Computed values

Task: estimate the PET-MAD-S 1.6 (machine-learned potential) result for GaLuO3 [R3].
Answer: atomic volume 11.9 Å3/atom

Task: estimate the PET-OMat-S (machine-learned potential) result for orthorhombic Mn-Co-Pt-Pd compound MnCoPtPd [Pmm2] (-0.5% uniaxial strain along [100]).
Answer: atomic volume 14.0 Å3/atom

Task: estimate the DFT-PBEsol result for tetragonal lead tin sulfide Pb4SnS5 [I4/mmm].
Answer: atomic volume 25.3 Å3/atom

Q: What does PBE+D3(BJ) give for monoclinic Bi3SbTe6 [C2/m]?
A: The atomic volume is 33.1 Å3/atom.